When MoCl5 adsorbed on a full inhibitor layer of bis(dimethylamino)dimethylsilane (bound by SiMe2(NMe2)2 + H* → SiC4H12N* + C2H7N; 2.1 per nm²) on amorphous SiO₂ with 4.1 OH/nm² (cell footprint 1.45 nm²) is calculated with transition-state theory on r²SCAN+rVV10 (remark: not checked against measurements; one patch of a glass that a learned potential made; the slab has a lower form; with estimated vibrations), the Arrhenius activation energy of molecular desorption (400 °C) is 0.96 eV, the log10 of the prefactor of molecular desorption in s⁻¹ (400 °C) is 18.2, the log10 of the rate constant of molecular desorption in s⁻¹ (250 °C) is 8.9, the log10 of the rate constant of molecular desorption in s⁻¹ (400 °C) is 11.0 and the log10 of the rate constant of molecular desorption in s⁻¹ (550 °C) is 12.3.
We ran transition-state theory on HSE06-D3(BJ)//r²SCAN+rVV10 on tetrakis(dimethylamido)hafnium adsorbed on a full inhibitor layer of trichloro(propyl)silane (bound by Si(nPr)Cl3 + H* → SiC3H7Cl2* + HCl; 2.5 per nm²) on amorphous HfO₂ with 6.7 OH/nm² (cell footprint 1.19 nm²) (remark: not checked against measurements; one patch of a glass that a learned potential made; with estimated vibrations) and found that its Arrhenius activation energy of molecular desorption (250 °C) is 0.82 eV, its log10 of the rate constant of molecular desorption in s⁻¹ (150 °C) is 9.3, its log10 of the rate constant of molecular desorption in s⁻¹ (250 °C) is 11.2 and its log10 of the rate constant of molecular desorption in s⁻¹ (350 °C) is 12.4.
We ran transition-state theory on r²SCAN+rVV10 on MoOF4 adsorbed on a full inhibitor layer of acetylacetone (enol) (bound by Hacac → C5H7O2* + ½ H2; 2.7 per nm²) on bare W(110) surface (cell footprint 1.48 nm²) (remark: not checked against measurements; the adsorbed precursor is ionized, so this holds only at about one per cell; with estimated vibrations) and found that its Arrhenius activation energy of molecular desorption (400 °C) is 1.00 eV, its log10 of the prefactor of molecular desorption in s⁻¹ (400 °C) is 15.9, its log10 of the rate constant of molecular desorption in s⁻¹ (250 °C) is 6.2, its log10 of the rate constant of molecular desorption in s⁻¹ (400 °C) is 8.4 and its log10 of the rate constant of molecular desorption in s⁻¹ (550 °C) is 9.8.
When RuO4 adsorbed on a full inhibitor layer of hexafluoroacetylacetone (enol) (bound by Hhfac + NH2* → C5HO2F6* + NH3; 1.7 per nm²), less one molecule per cell, on amorphous Si₃N₄ film surface with NH₂ and NH site densities of 4.3 and 4.3 nm⁻², respectively (cell footprint 1.16 nm²) is calculated with transition-state theory on r²SCAN+rVV10 (remark: not checked against measurements; one patch of a glass that a learned potential made; the slab has a lower form; with estimated vibrations), the Arrhenius activation energy of molecular desorption (250 °C) is 0.67 eV, the log10 of the prefactor of molecular desorption in s⁻¹ (250 °C) is 15.4, the log10 of the rate constant of molecular desorption in s⁻¹ (150 °C) is 7.4, the log10 of the rate constant of molecular desorption in s⁻¹ (250 °C) is 8.9 and the log10 of the rate constant of molecular desorption in s⁻¹ (350 °C) is 9.9.
When tricarbonyl(2,3-dimethylbutadiene)ruthenium adsorbed on Ru(0001) + (2×2)-O_hcp at θ = 1/4 (cell footprint 1.01 nm²) is calculated with transition-state theory on rev-vdW-DF2//r²SCAN+rVV10 (remark: not checked against measurements), the Arrhenius activation energy of molecular desorption (250 °C) is 3.06 eV, the log10 of the rate constant of molecular desorption in s⁻¹ (150 °C) is -14.7, the log10 of the rate constant of molecular desorption in s⁻¹ (250 °C) is -7.7, the log10 of the rate constant of molecular desorption in s⁻¹ (350 °C) is -3.0 and the log10 of the rate constant of molecular desorption in s⁻¹ (450 °C) is 0.4.